According to r²SCAN, an added hydrogen atom in amorphous W4N (one cell, ground-state site, nearby W at 1.87, 1.87 and 1.94 Å) (remark: a learned potential made the glass) has a Bader effective charge of H of -0.46 e, an approximate partial volume of H of 1.7 Å^3 and a greatest distance moved by a host atom (one of the tungsten atoms) of 0.19 Å.
At the r²SCAN level, interstitial H in CoSi2 [Fm-3m] (most stable site, H next to 1 Co) shows a net Bader charge of hydrogen of -0.30 e and a V_Bader(H) of 3.7 Å^3.